Simulation summary

| compound | space group | system | method | result |
|---|---|---|---|---|
| BiScSe$_{2}$ | R-3m | - | r2SCAN+rVV10 | variation of reflectance R with polarisation at 633 nm 12 points; average interband ε$_{2}$ from 800 to 2500 nm 1.5; mean absorption cross section per unit volume of a small sphere in water at wavelengths from 700 to 1350 nm 11.6 μm² per μm³; mean absorption cross section per unit volume of a small sphere in water at wavelengths from 400 to 700 nm 14.2 μm² per μm³ |
| LiSrS | P4/nmm | - | r2SCAN | variation of reflectance R with polarisation at 633 nm 14 points; CIELAB a* − b* -5.0 |
| LiZr$_{3}$N$_{4}$ | Pm-3m | - | r2SCAN | variation of reflectance R with polarisation at 633 nm 0 points; average interband ε$_{2}$ from 800 to 2500 nm 0.1; mean absorption cross section per unit volume of a small sphere in water at wavelengths from 700 to 1350 nm 28.1 μm² per μm³; mean absorption cross section per unit volume of a small sphere in water at wavelengths from 400 to 700 nm 5.9 μm² per μm³ |
| Na3Sc3Zr2O6N2 | R-3m | - | r2SCAN+rVV10 | variation of reflectance R with polarisation at 633 nm 21 points |
| SrHf$_{3}$S$_{6}$ | C2/m | - | r2SCAN+rVV10 | variation of reflectance R with polarisation at 633 nm 15 points; average interband ε$_{2}$ from 800 to 2500 nm 0.1; mean absorption cross section per unit volume of a small sphere in water at wavelengths from 700 to 1350 nm 21.6 μm² per μm³; mean absorption cross section per unit volume of a small sphere in water at wavelengths from 400 to 700 nm 3.3 μm² per μm³ |
| Cs$_{9}$AuO | Cmmm | wavelength: 633, thickness: 10 | r2SCAN | variation of reflectance R with polarisation at 633 nm 13 points; mean absorption cross section per unit volume of a small sphere in water at wavelengths from 400 to 700 nm 12.9 μm² per μm³; mean absorption cross section per unit volume of a small sphere in water at wavelengths from 700 to 1350 nm 42.9 μm² per μm³; average interband ε$_{2}$ from 800 to 2500 nm 5.2 |
| CaY$_{2}$S$_{3}$ | P-3m1 | - | r2SCAN | variation of reflectance R with polarisation at 633 nm 7 points; average interband ε$_{2}$ from 800 to 2500 nm 13.5; mean absorption cross section per unit volume of a small sphere in water at wavelengths from 700 to 1350 nm 7.8 μm² per μm³; mean absorption cross section per unit volume of a small sphere in water at wavelengths from 400 to 700 nm 45.9 μm² per μm³ |
| Y$_{2}$H$_{3}$F | Pn-3m | - | r2SCAN | variation of reflectance R with polarisation at 633 nm 0 points; average interband ε$_{2}$ from 800 to 2500 nm 2.0; mean absorption cross section per unit volume of a small sphere in water at wavelengths from 700 to 1350 nm 19.9 μm² per μm³; mean absorption cross section per unit volume of a small sphere in water at wavelengths from 400 to 700 nm 25.9 μm² per μm³ |